DFT-PBE predicts that a N dopant on an O site (site 2 of 3) in Ta₂O₅ (Pmmn) (with 10% nitrogen) has a net spin moment of the cell of 1 μB and a largest spin moment on one atom of 0.319 μB.
revPBE predicts that MnCoAl2 (P4/mmm) has a net moment of 0.39 μB/atom.
DFT-r2SCAN gives a (001) slab of ordered Ge₀.₅Si₀.₅O₂ (P-42₁m) (16.7 Å slab) (remark: doubtful: it includes the strain energy of another functional's geometry) a surface energy of 2.85 J/m2.
DFT-PBE predicts that fcc Ir (Fm-3m) has a density of states within about 0.4 eV of the Fermi level of 0.866 states/eV per atom.
PET-MAD-S 1.6 (machine-learned potential) gives a (010) slab of FeB-type ZrSi (3.8 Å slab) a surface energy of 1.94 J/m2.
DFT-PBEsol gives a (100) slab of ScGaO₃ (C2/m) (12.5 Å slab) a surface energy of 0.61 J/m2.
PBE+D3(BJ) predicts that Bi₄SeS₃Cl₄ (Pm) has a mean distance from S to its 3 nearest neighbours of 2.693 Å and a mean distance from Se to its 3 nearest neighbours of 2.795 Å.
DFT-PBEsol gives a neutral Li vacancy defect (12-fold site) in Li₁₅Si₄ (I-43d) (38-atom host supercell, Li-rich regime) a defect formation energy of 1.61 eV.
WC gives a (10-10) slab of ordered Ta₀.₅Nb₀.₅N (P-3m1) (10.0 Å slab) a density of states within about 0.2 eV of the Fermi level of 0.406 states/eV per atom.
DFT-PBE predicts that a Ga dopant on a Ge site in Pt₂Pd₂GeSi₃ (Pm) (site fraction 1/4) has a density of states within about 0.4 eV of the Fermi level of 0.257 states/eV per atom.
DFT (LDA) gives a neutral S vacancy defect (next to 1 Bi and 1 Sb) in BiSbS₃ (C2) (30-atom cell, μi = μi(pure element)) (remark: doubtful: it includes the strain energy of another functional's geometry) a defect formation energy of 0.90 eV.
DFT-PBE predicts that rhombohedral Al4C3 (R-3m) has a calculated widest gap near the Fermi level of 1.317 eV and a calculated gap between filled and empty levels of 1.317 eV. In the lab, Al4C3 (R-3m) shows a band gap of 3.0 eV (approximate value).
DFT-PBEsol gives YAl₃P₂N₂ (Cm) a hole mass (harmonic mean over directions) of 0.502 m_e and an energy of mixing from YAl3N4 and YAl3P4 in the Cm structure of 35.24 meV/atom.
rVV10 gives a (100) slab of NbWGe₂Si₂ (C2/m) (16.3 Å slab) a work function of 4.36 eV.
r²SCAN+rVV10 predicts that a (10-10) slab of Pd₆GeSi₂ (P-62m) (22.7 Å slab) (remark: doubtful: it includes the strain energy of another functional's geometry) has a surface energy of 1.79 J/m2.
DFT-r2SCAN predicts that a (10-10) slab of anti-NiAs-type NbN (10.2 Å slab) has a work function of 3.75 eV. In the lab, NbN (phase not stated) shows a work function of 3.92 eV.
vdW-DF-C09 gives a two-dimensional crystal of YCl (R-3m) (thickness 1 layer) a density of states within about 0.2 eV of the Fermi level of 1.584 states/eV per atom.
PBE0 predicts that B3 ZnO has a calculated band gap of 3.01 eV. As measured, it has a band gap of 3.27 eV (zinc blende).
DFT-PBE gives TiAl (P-6m2) a density of states within about 0.4 eV of the Fermi level of 1.079 states/eV per atom.
DFT-PBEsol gives CoNiAl₂ (P4/mmm) a volume of 11.5 Å³/atom.
DFT-PBEsol gives MgSc₂Ga₂ (P4/mbm) a density of states within about 0.2 eV of the Fermi level of 0.714 states/eV per atom.
DFT-PBE predicts that Ta₂NbCN₂ (Amm2) has an energy of formation of -0.90 eV/atom.
GFN1-xTB (tight binding) predicts that Mo₂WVS₈ (Pmm2) (remark: doubtful: it relaxed to a cell whose proportions differ from the given one's by over 8%) has a volume of 16.8 Å³/atom.
DFT-PBE predicts that a (001) slab of B19 WIr (Pmma) (19.4 Å slab) has a density of states within about 0.2 eV of the Fermi level of 0.763 states/eV per atom.